First-principles data

With DFT-r2SCAN, we obtain for an As vacancy near the interface of HfO2 on GaAs(110) (5.0 Å into the GaAs from interface 1, the upper (110) face of GaAs against HfO2, at a site bonded to 4 Ga) (remark: one site in one model; one charge is only metastable; the same calculation in HSE06 missed its lab check) an energy of the +3/+2 transition level relative to the valence-band edge of GaAs of -0.14 eV, an energy of the +3/+1 transition level relative to the valence-band edge of GaAs of -0.31 eV and an energy of the +2/+1 transition level relative to the valence-band edge of GaAs of -0.48 eV. With LAK with a full core hole on r²SCAN geometries, we obtain for an O atom (neighbours Ga at 1.90 Å (which has 4 O), Zn at 2.02 Å (4 O), In at 2.10 Å (5 O), Zn at 2.41 Å (5 O); 2.47 Å from the defect) at an O vacancy (charge 0; the missing O was bonded to 1 In, 1 Ga and 2 Zn; nearest metals Zn at 1.6 Å, Zn at 1.7 Å, In at 2.2 Å, Ga at 2.4 Å and Zn at 2.8 Å) in amorphous multicomponent oxide with In, Ga and Zn cations in a mole ratio of 1:3:6 (broadening = 1 eV, energy calibrated to expt. ZnO peak) (remark: such values missed their lab check; a learned potential made the glass) an O K-edge absorption threshold (taken at a cross-section of 0.25 Mb) of 531.41 eV, a spectral centroid Ec of the oxygen K-edge absorption in the range 528 to 548 eV of 538.49 eV, a X-ray absorption peak energy Ep (O K edge, 1st of 2 peaks) of 533.6 eV and an energy of the 2nd of 2 peaks in the O K-edge XANES of 539.3 eV.